First-principles data

DD-PBE0 on HSE06 geometries gives Fe on Ga's site next to interstitial Be in wurtzite GaN (P63mc) (charge +2, spin 5/2, about Cs symmetry, nucleus: Ga with 4 N at 1.94 to 1.96 Å, 3.22 Å from the atom with the most spin, mean of 2 alike) (remark: the isotropic part lacks core polarization) an isotropic hyperfine parameter a(⁶⁹Ga) of 5.60 MHz and a ⁶⁹Ga anisotropic hyperfine parameter b (A∥ = a + 2b) of 1.12 MHz.